Al3 Cu2 (P-3m1, trigonal), Al-rich by 0.2 at.%; r²SCAN + transition-state theory with r²SCAN vibrations (remark: this method missed its lab check on diffusion in compounds; a lower path may exist); local Arrhenius slope −k$_B$ ∂ln D/∂(1/T) at 300 °C for net-transport, non-tracer D of Cu within the basal plane: 1.48 eV; lg(D$_{⊥c}$/(cm²/s)) of Cu, net-transport non-tracer diffusivity, T = 100 °C: -21.2; lg(D$_{⊥c}$/(cm²/s)) of Cu, net-transport non-tracer diffusivity, T = 300 °C: -14.5; lg(D$_{⊥c}$/(cm²/s)) of Cu, net-transport non-tracer diffusivity, T = 400 °C: -12.6; pre-exponential factor of the net-transport (non-tracer) diffusion coefficient of Cu in the basal plane: 0.03 cm²/s; activation volume for net-transport (non-tracer) diffusion of Cu in the basal plane: 1.00 atomic volumes
Al1 Cu1 (C2/m, monoclinic), 0.2 at.% excess Al, monoclinic angle β = 125°; RPBE + transition-state theory with r²SCAN vibrations (remark: the same calculation in r2SCAN missed its lab check on diffusion in compounds; leaves out a mechanism that could be faster; a lower path may exist); diffusion activation energy Q of Cu along [100] for net transport, not tracer diffusion, at 300 °C: 1.21 eV; lg D of Cu parallel to a at 100 °C, mass-transport diffusivity rather than tracer diffusivity, D in cm² s⁻¹: -18.9; lg D of Cu parallel to a at 300 °C, mass-transport diffusivity rather than tracer diffusivity, D in cm² s⁻¹: -13.1; lg D of Cu parallel to a at 400 °C, mass-transport diffusivity rather than tracer diffusivity, D in cm² s⁻¹: -11.5